DFT (PBEsol) predicts that the band of the Si-H stretch of SiH bonded to two C and Si (one mode per cell) beside the reacting site before the step C2H2(g) → C2H2* (at the two atoms of one dimer (bare Si and bare Si)) on otherwise H-covered 3C-SiC(001)-2×1 (1.5 nm² cell) (remark: not checked against measurements) has an infrared intensity (per cell, field normal to the surface) of 5.4 km/mol.

r2SCAN molecular dynamics predicts that the recoil ejection of F from the surface of initially bare Mo(110), then modified (added F: 3.6 per nm²) (kick along the outward normal to the F atom, which has 3 F-Mo bonds to the surface and is outermost, 0.84 nm² cell at 0 K, one trajectory after a recoil of 5.69 eV) (remark: the fragment may still share charge with the slab where its flight was stopped) has a magnetic moment within the F's atomic spheres (at 7.26 fs) of 0.00 μB, a magnetic moment within the F's atomic spheres (at 15.44 fs) of 0.00 μB, a magnetic moment within the F's atomic spheres (at 23.42 fs) of 0.00 μB, a magnetic moment within the F's atomic spheres (at 34.85 fs) of 0.00 μB, a magnetic moment within the F's atomic spheres (at 48.52 fs) of 0.40 μB and a magnetic moment within the F's atomic spheres (at 61.16 fs) of 0.44 μB.

BEEF-vdW on rev-vdW-DF2 geometries predicts that an ordered monolayer of the thiol C11H24OS (R-SH → RS* + ½ H2, R = 11-hydroxyundecyl) on Al(111) (clean surface) (remark: not checked against measurements; a thicker slab binds a little more weakly; a small difference, which magnifies errors) has a reaction energy per added molecule (on going from 3.63 to 4.15 per nm², negative if favourable) of -1.4 eV and a reaction energy per added molecule (on going from 4.15 to 4.84 per nm², negative if favourable) of -0.3 eV.

r2SCAN+rVV10 gives a free-standing (101) film of 6 cation layers cut from rutile (P42/mnm) GeO2 (2×1 cell, with 1 × (3 O replaced by 2 N) on each face per 46 Å² cell) (remark: not checked against measurements) an effective coordination number in cation layer 1 (counted from the surface, mean of both faces) of 4.2, an effective coordination number in cation layer 2 (counted from the surface, mean of both faces) of 5.6 and an effective coordination number in cation layer 3 (counted from the surface, mean of both faces) of 6.0.

ωB97M-V//r2SCAN+rVV10 gives the ligand transfer F* + Al(NMe2)3 → NMe2* + AlF(NMe2)2, which hands NMe2 to a top Zn atom (originally bonded to 4 F and 1 O) on fluorinated wurtzite ZnO(10-10), with 11.9 F per nm² (1.34 nm² cell) (remark: not checked against measurements; the surface is metastable, as it has a lower form) a reaction energy (from the separated reactants to the separated products, in the surface's lowest form found) of -1.24 eV.

ωB97M-V//r2SCAN+rVV10 predicts that the reaction Ga(N2H4)* + N2H4(g) → Ga(N2H4)2* at a top Ga atom (originally bonded to 5 F) on GaF$_3$(01$\bar{1}$2) at its fivefold site (A = 2.01 nm² per surface cell) (remark: not checked against measurements; a state may be metastable) has a reaction energy of the ligand's uptake of -1.58 eV.

rev-vdW-DF2 gives the reaction CH2CCHCC* → CH2CCH* + C2* on Al/Cu-terminated η2-CuAl(001) (axes b < c < a) (remark: the surface itself rearranges) a C-C distance in the transition state (breaking bond) of 2.04 Å, a magnitude of the transition state's imaginary frequency (rigid slab) of 416 cm-1, a net Bader charge on the adsorbate in the transition state of -3.33 e and a zero-point correction to the forward barrier of -0.08 eV.

harmonic transition-state theory on optB88-vdW//rev-vdW-DF2 gives the reaction HCHO* → HCO* + H* on Ru(0001) precovered with 9.8 CO per nm² (1.02 nm² cell) (remark: the same calculation in rev-vdW-DF2 missed its lab check on clean surfaces' barriers) a log10 of the forward rate constant in s⁻¹ (200 °C) of 8.0, a log10 of the forward rate constant in s⁻¹ (300 °C) of 8.7, a log10 of the forward rate constant in s⁻¹ (400 °C) of 9.2 and a log10 of the backward rate constant in s⁻¹ (300 °C, per site at unit coverages) of 5.9.

harmonic transition-state theory on rev-vdW-DF2 gives the dissociation of adsorbed CH$_3$CH(CH$_3$)OH into adsorbed CH$_3$CH(CH$_2$)OH and H on CH$_2$CHCH$_2$-precovered Ir(111) (2.9 CH$_2$CHCH$_2$ per nm²) (lateral cell area: 1.03 nm²) (remark: this method missed its lab check on clean surfaces' barriers; the layer rearranges into a higher form than its reference, and a lower one may exist; may be too fast, as any rise to the separated fragments isn't counted) a log10 of the forward rate constant in s⁻¹ (200 °C) of 4.3, a log10 of the forward rate constant in s⁻¹ (300 °C) of 5.6 and a log10 of the forward rate constant in s⁻¹ (400 °C) of 6.6.

B3LYP-D4/C-PCM gives Si–Si bond cleavage in the silicon cluster model Si(SiH$_3$)$_3$-SiH$_3$ by HF and H$_3$O⁺ in aqueous solution (reactants plus 3 explicit H2O, preformed etchant complex conc. 1 M, direct non-adduct route) (remark: this method missed its lab check) a Gibbs energy rise at 25 °C (between the two points that set ωB97M-V's barrier) of 192.4 kJ/mol.

r2SCAN+rVV10 with HSE06 band edges predicts that the point defect $\mathrm{Na_{Bi}}$ in rhombohedral Bi$_2$Te$_3$ (R$\bar{3}$m) (under the most favourable growth conditions for the dopant, Δμ_Na = -1.89 eV and Δμ_Bi = -0.67 eV relative to the elemental phases) (remark: not checked against measurements) has a formation energy with Fermi level at valence band top (charge -2) of 1.25 eV and a formation energy with Fermi level in mid gap of 0.40 eV.

RPBE on r2SCAN geometries gives the point defect $\mathrm{Sb_{N}}$ in TiAlN$_2$ (I4$_1$/amd) (ordered alloy) (remark: not checked against measurements) a solution energy (against bulk Sb and N2) of 11.22 eV.

DFT (r2SCAN) predicts that V_O with extra H near the Al$_2$O$_3$-on-4H-SiC(0001) interface (0.8 Å into a-Al$_2$O$_3$ from interface 1, Al$_2$O$_3$/4H-SiC(0001) (Si face)) (remark: one site in one model; one charge is only metastable; the glass itself may hold the carrier; the same calculation in HSE06 missed its lab check) has a transition level above valence band of 4H-SiC (+1/0) of 2.87 eV.

r2SCAN on HSE06 geometries predicts that the $\mathrm{Sc_{Hf}}$-$\mathrm{Al_{Hf}}$ complex in ordered Hf$_{0.5}$Zr$_{0.5}$O$_2$ (Pc) (polar orthorhombic phase, Hf and Zr in alternate (001) planes, charge -1, spin 1/2, about C1 symmetry, nucleus: Hf with 7 O at 2.03 to 2.31 Å, 4.81 Å from the atom with the most spin) (remark: this charge is never the stable one; the isotropic part lacks core polarization) has an isotropic ¹⁷⁷Hf hyperfine coupling a of 3.18 MHz and an axial ¹⁷⁷Hf hyperfine coupling b (A∥ = a + 2b) of 0.58 MHz.

PBEsol on HSE06 geometries predicts that the $\mathrm{Ti_{Mg}}$-$\mathrm{Al_{Mg}}$ complex in MgO (charge +1, spin 1, about C2v symmetry, nucleus: Ti with 6 O at 2.14 to 2.17 Å, part of the defect and with the most spin) (remark: not checked against measurements) has a quadrupole coupling eQVzz/h of ⁴⁷Ti of -33.3 MHz.

r2SCAN+rVV10 gives an O dangling bond (backed by one Al) near the interface of amorphous Al$_2$O$_3$ on monolayer MoS$_2$ (0.9 Å into the amorphous Al2O3 from interface 2, total charge 0, reaction: O-H → bare O + H on a nearby anion) (remark: one path at one site in one model; a route with other bond changes is lower; only H's modes are counted; not checked against measurements) a zero-point correction to the forward barrier (with hydrogen) of -0.133 eV, a zero-point correction to the forward barrier (with deuterium) of -0.094 eV, a zero-point correction to the reverse barrier (with hydrogen) of -0.031 eV, a zero-point correction to the reverse barrier (with deuterium) of -0.022 eV, a zero-point correction to the reaction energy (with hydrogen) of -0.102 eV and a zero-point correction to the reaction energy (with deuterium) of -0.072 eV.

r2SCAN on HSE06 geometries gives the $\mathrm{V_{Al}}$-$\mathrm{N_{O}}$ complex in theta-Al$_2$O$_3$ (charge +3, spin 1/2, on the Al site with 4 O at a mean 1.77 Å and the O site with 3 Al at a mean 1.83 Å, about Cs symmetry, nucleus: Al with 4 O at 1.74 to 1.89 Å, 2.86 Å from the atom with the most spin, mean of 2 alike) a quadrupole coupling eQVzz/h of ²⁷Al of 15.7 MHz and a net spin on the atom (in its Voronoi cell) of 0.001 electrons.

optB86b-vdW on r2SCAN geometries predicts that interstitial Re ($\mathrm{Re_{i}}$) diffusion in ZrB$_2$ (P6/mmm) (remark: not checked against measurements; may not be converged with the cell's size) has a solution energy at the highest saddle (against bulk Re) of 13.61 eV.

DFT (r2SCAN) predicts that an O atom (bonded to 1 In, 1 Ga and 1 Zn; 3.56 Å from the defect) at an O vacancy (charge 0; the missing O was bonded to 2 Ga and 1 Zn; nearest metals Ga at 1.7 Å, Ga at 1.7 Å, Zn at 2.8 Å, Ga at 3.2 Å and Ga at 3.3 Å) in a-In–Ga–Zn–O with cation ratio In:Ga:Zn = 1:3:2 (remark: such values missed their lab check; a learned potential made the glass) has a quadrupole coupling C_Q of ¹⁷O of 4.75 MHz and a field-gradient asymmetry η of 0.73.

TASK gives an O vacancy near the interface of SiO2 on Si0.75Ge0.25(110) strained to Si (0.3 Å into the amorphous SiO2 from interface 1, at a site bonded to 2 Si) (remark: one site in one model; shallow levels aren't counted) a stable charge across the gap of Si0.75Ge0.25 of 0.00 e.

r2SCAN+rVV10 predicts that a lone Ru adatom on the Co-alloyed Ta(110) surface, with Co in 25% of top-layer sites (remark: this method missed its lab check on metal adatoms; the adatom is metastable, as it's lower once it enters or rearranges the surface; it's partly embedded in the top layer; the slab's magnetism may be an artefact; the added element's arrangement is assumed) has an adsorption energy from the free atom (negative if bound) of -6.649 eV.

HSE06 ΔSCF on r2SCAN+rVV10 geometries gives a C atom (bonded to 2 H, O and C; one of 4 alike) of intact adsorbed Si(OEt)4 on pristine GaAs (110) facet (adsorbed at a surface density of 0.74 × 10¹⁴ per cm²) (remark: its lab check passed, but had no case like this; less sure, as electrons probably drifted into a level that the hole pulls down) a core-level C 1s binding energy (from the vacuum level of the adsorbate-free surface, calibrated to one measured line) of 291.74 eV.

DFT (r2SCAN) predicts that an O atom (bonded to 2 In, 1 Ga and 1 Zn; 3.46 Å from the defect) at an O vacancy (charge +2; the missing O was bonded to 2 In and 1 Ga; nearest metals Ga at 1.8 Å, In at 2.4 Å, In at 2.6 Å, Zn at 3.2 Å and In at 3.5 Å) in amorphous In-Ga-Zn oxide (In:Ga:Zn = 5:1:6) (remark: such values missed their lab check; a learned potential made the glass) has a quadrupole coupling C_Q of ¹⁷O of -1.95 MHz and a field-gradient asymmetry η of 0.61.

r2SCAN-D4/SMD//B3LYP-D4 gives the aqueous oxidation of the Si-Sb bond of SiF3-SbH2 (a cluster model of antimony-doped silicon) by HO2⁻ (3 further explicit waters, etchant at 1 mol/L, multistep oxidation) (remark: this method missed its lab check) a Gibbs energy barrier at 25 °C (largest rise from the reactants or any minimum reached first) of 18.9 kJ/mol and a log10 of the Eyring rate per bond in s⁻¹ (25 °C, 1 mol/L of etchant) of 9.5.